Calculated properties

crystal & symmetry & case & method & result & measured \\
\hline
MoGe & P213 & (001) surface, 10.0 Å film & PBE & electron work function 4.22 eV & - \\
Ni-Sn compound Ni$_3$Sn$_4$ & C2/m & (001) surface, d$_{slab}$ = 10.2 Å & r²SCAN & theoretical band-gap energy 0.00 eV & bulk Ni3Sn4 (C2/m): band gap = 0 eV (metallic, no gap) \\